Compound  Symmetry  System  Theory  Remark  Result
211 MAX phase Ta2AlC  -  -  PET-OMat-S (machine-learned potential)  -  volume 14.5 Å³ per atom
Pt2NiCu5  #55  neutral copper-on-nickel antisite, 32 atoms per supercell, pure elements as reference  r2SCAN  -  formation energy -0.29 eV
In2Au2Sn  #164  (10-10)-oriented surface, slab thickness = 11.9 Å  HSE06  doubtful: it includes the strain energy of another functional's geometry  surface energy 0.74 J/m²
ZrCoHg  P-62m  -  PBEsol  -  bulk modulus 151 GPa
1T-silicon ditelluride  #164  substitutional chlorine on the tellurium site, 1 in every 18 substituted  optPBE-vdW  -  density of states within about 0.4 eV of the Fermi level 0.446 states/eV per atom
Ba2SnBi2  #71  (001)-oriented surface, slab thickness = 10.2 Å  mBEEF  -  work function 1.69 eV
Zr7C3N4  #8  -  r2SCAN+rVV10  -  density of states within about 0.4 eV of the Fermi level 0.226 states/eV per atom
rhombohedral BiFeO3  R3c  Sr substituting for Bi, 1 in 8  r2SCAN  -  calculated widest gap near the Fermi level 0.891 eV; calculated gap between filled and empty levels 0.000 eV
RhPtGe  #216  (110)-oriented surface, slab thickness = 6.1 Å  r2SCAN+SOC  -  density of states within about 0.2 eV of the Fermi level 0.780 states/eV per atom
YCuO3  #57  (010)-oriented surface, slab thickness = 6.1 Å  SCAN+rVV10  doubtful: it includes the strain energy of another functional's geometry  surface energy 1.35 J/m²
Mg4In3Ga  #123  (110)-oriented surface, slab thickness = 4.5 Å  r2SCAN  -  mean distance to the nearest neighbour 3.023 Å; distance between the film's outermost nuclei 2.304 Å; shortest distance between two atoms 2.833 Å
gamma′-trinickel aluminide  -  substitutional niobium on the aluminum site, 1 in every 8 substituted  r2SCAN  -  substitution energy 0.36 eV